At the DFT-PBEsol level, the Fe_Co defect in CoAgCu (space group P3m1, No. 156) (1 of 9 replaced) (remark: not the ground state) shows a DOS within ~0.4 eV of EF of 0.818 states/eV per atom, a spin polarisation near the Fermi level of -64.23 %, a total spin moment per cell of 15.93 μB and a largest single-site spin moment (m_max) of 2.839 μB.

According to PBE+D3(BJ), the neutral Hᵢ defect in 2H-WSe₂ (space group P6₃/mmc, No. 194) (calculated in a cell of 24 atoms) has a greatest distance moved by any host atom of 0.087 Å.

In the lab, undoped ZnS (6H, P63mc) shows a band gap of 3.84 eV. According to PBE+D3(BJ), Li substituting for Zn (site 2 of 3) in 6H-ZnS (space group P63mc) (1 in 18) has a computed max. energy gap near EF of 2.462 eV and a computed electronic gap between occupied and empty levels of 0.000 eV.

At the DFT (LDA) level, Pt₄Te₇S (space group P3m1, No. 156) shows a DOS within ~0.4 eV of EF of 0.380 states/eV per atom.